Pb3TiO5 (P21) was studied in r2SCAN, where its rms displacement at 298 K (O, a) equals 0.118 Å, its rms displacement at 298 K (O, b) equals 0.135 Å and its rms displacement at 298 K (O, c) equals 0.127 Å. W on In's site in In6WO12 (R-3) (in the growth that favours it most) was studied in r2SCAN with HSE06 band edges (remark: further charges may be stable), where its formation energy with Fermi level at valence band top (charge +3) equals -8.49 eV and its formation energy with Fermi level at valence band top (charge +2) equals -5.45 eV. Within HSE06+SOC, SiAs4Te7 (P-3m1, no. 164) is found to have a undoped conductivity over relaxation time (300 K) of 0.13 ×10¹⁸ per Ω m s, a undoped conductivity over relaxation time (600 K) of 2.1 ×10¹⁸ per Ω m s and a undoped conductivity over relaxation time (900 K) of 6.5 ×10¹⁸ per Ω m s. S at the F position in Te2O3F2 (P-1, no. 2) (Wyckoff 2i, x = 0.18, y = 0.46, z = 0.71, growth conditions giving the defect its lowest formation energy) was studied in r2SCAN+rVV10 with HSE06 band edges (remark: further charges may be stable), where its formation energy with Fermi level at valence band top (charge +2) equals 0.04 eV. Within r2SCAN0, V2GeC MAX phase is found to have an energy of formation of -0.57 eV per atom. Within GW (G0W0@r2SCAN), Ca2LuNbO6 (P21/c, no. 14) is found to have a calculated least direct gap of 5.50 eV, a calculated band gap with spin-orbit coupling of 5.31 eV and a calculated least direct gap with spin-orbit coupling of 5.31 eV. Within r2SCAN+U, NiOsF6 (R-3, no. 148) is found to have a quadrupole coupling size (Os) of 915 MHz and a highest NQR line (Os) of 458 MHz. Within r2SCAN, CaPtSbO6 (P-31c, no. 163) is found to have a spin wave stiffness of 387 meV Å² and an exchange stiffness of 1.3 pJ/m. R-3m GeSb2Te4(0001) on P63mc CdSe(10-10) was studied in r2SCAN+rVV10 with HSE06 band edges (remark: this method missed its lab check), where its conduction offset (film less substrate) equals -0.35 eV. CaPtAgAl5 (Imm2, no. 44) was studied in r2SCAN, where its field gradient's asymmetry (Ag) equals 0.15. Mg3BN3(10-12) [P63/mmc] with a Ni2Si(101) [Pnma] overlayer was studied in r2SCAN+rVV10 (remark: this method failed a lab check: work of separation), where its work of separation equals 1.87 J/m². Y7Ir2Bi2 (Imm2) was studied in r2SCAN, where its field gradient Vzz (Ir) equals -23.4 ×10²¹ V/m², its field gradient's asymmetry (Ir) equals 0.94, its quadrupole coupling size (Ir) equals 461 MHz and its highest NQR line (Ir) equals 262 MHz. Ir-193 Mossbauer data on IrBi4Br2 (C2/m, no. 12) was studied in r2SCAN+rVV10, where its quadrupole splitting (Ir) equals 0.99 mm/s, its field gradient Vzz (Ir) equals 6.11 ×10²¹ V/m² and its field gradient's asymmetry (Ir) equals 0.56. MnPS3 (manganese thiophosphate) (P-31m, no. 162) was studied in r2SCAN+SOC, where its magnetic anisotropy constant equals 0.0031 MJ/m³ and its magnetic anisotropy energy equals 0.0019 meV per magnetic atom. Within r2SCAN, BaIrTeO6 (P312, no. 149) is found to have a quadrupole coupling size (Ir) of 611 MHz and a highest NQR line (Ir) of 315 MHz. Within HSE06+SOC, holes in CuGaTe2 (P3m1) is found to have a highest power factor over relaxation time (300 K) of 4.0 ×10¹⁰ W/(m K² s), a highest power factor over relaxation time (600 K) of 7.5 ×10¹⁰ W/(m K² s) and a highest power factor over relaxation time (900 K) of 17 ×10¹⁰ W/(m K² s). Within r2SCAN, CaNi3PtB (P6/mmm, no. 191) is found to have a field gradient's asymmetry (Ni) of 0.03, a field gradient Vzz (Pt) of -10.1 ×10²¹ V/m² and a field gradient's asymmetry (Pt) of 0.00. Within r2SCAN+U+rVV10 shifted to the HSE06 gap, Mn(CO3)(O2) (P1, no. 1) is found to have a refractive index at long wavelengths of 1.82, an electronic permittivity of 3.35, a refractive index at 589 nm of 2.08, a birefringence at long wavelengths of 0.479, a birefringence at 589 nm of 0.828 and an onset of direct absorption at 1 per μm of 2.33 eV. Within r2SCAN+SOC, LaYCo2Ga2 (P-3m1, no. 164) is found to have an orbital moments (spins along [0.50 1 −0.38], Co) of 0.098 μB. Fe at the Mg position in MgCrO4 (magnesium chromate(VI)) (Cmcm, no. 63) was studied in r2SCAN with HSE06 band edges (remark: further charges may be stable), where its transition level above valence band (+2/+1) equals 0.23 eV. ScZrFeRh (P4mm, no. 99) was studied in r2SCAN+SOC, where its orbital moments (spins along c, Fe) equals 0.016 μB, its orbital moments (spins along a, Fe) equals 0.018 μB and its orbital moments (spins along a, Rh) equals 0.012 μB. Hf2FeZn (P4/mmm, no. 123) was studied in r2SCAN+SOC, where its magnetic anisotropy constant equals 1.43 MJ/m³ and its magnetic anisotropy energy equals 0.60 meV per magnetic atom. TiV6Sn6 (P6/mmm, no. 191) was studied in r2SCAN, where its states at the Fermi level equals 0.39 per eV per atom. NpO2F2 (neptunyl(VI) fluoride) (R-3m, no. 166) was studied in r2SCAN+rVV10, where its other spins edge below the valence band top equals 1.33 eV and its other spins edge above the conduction band bottom equals 0.50 eV. NbMn3Rh4 (P4/mmm) was studied in r2SCAN+SOC, where its magnetic anisotropy constant equals 0.45 MJ/m³, its magnetic anisotropy energy equals 0.11 meV per magnetic atom, its magnetic anisotropy field equals 0.80 T, its magnetic hardness parameter equals 0.53 and its bound on the energy product equals 399 kJ/m³. Within HSE06+SOC, YP5 (yttrium pentaphosphide) (P21/m, no. 11) is found to have a undoped conductivity over relaxation time (best conducting, 300 K) of 2.4e-06 ×10¹⁸ per Ω m s and a undoped conductivity over relaxation time (second, 300 K) of 1.7e-06 ×10¹⁸ per Ω m s. Eu at the Ca position in orthorhombic Ca3AsN (4c site at fractional coordinates (0.01, 0.25, 0.04), growth optimized for forming this defect) was studied in r2SCAN with HSE06 band edges, where its formation energy with Fermi level in mid gap equals 0.24 eV. Within r2SCAN+SOC, V2Pd6Cu (Fmmm, no. 69) is found to have an orbital moments (spins along c, V) of 0.030 μB. Within r2SCAN, Ir-193 Mossbauer data on MgIrNbO6 (P42nm, no. 102) is found to have a quadrupole splitting (Ir) of 3.88 mm/s, a field gradient Vzz (Ir) of 25.0 ×10²¹ V/m² and a field gradient's asymmetry (Ir) of 0.22. Within r2SCAN+SOC, Bi2Cu2O2TeSe (P4mm, no. 99) (remark: The undoped crystal's own electrons and holes change the coefficient by 10 μV/K or more up to 10²⁰ per cm³ at 300 K, up to 10²⁰ at 600 K and up to 10²¹ at 900 K, and the second set's often at heavier doping and lower temperature too. Those values, of which some even have their sign reversed, hang on the gap, and on giving electrons and holes the same relaxation time. r2SCAN can close a real gap. HSE06 gives these bands a gap of 0.24 eV) is found to have a undoped Seebeck coefficient (c, 600 K) of 6 μV/K. Within r2SCAN, Rb4CmF10 (P-1, no. 2) is found to have a net spin moment (with spin-orbit coupling) of 3.83 μB per formula unit. the 1L Bi2Se3/VSe2 interface was studied in r2SCAN+rVV10 with HSE06 band edges (remark: this method failed a lab check: a barrier's change between two contacts, against spectra), where its electron barrier equals -0.329 eV.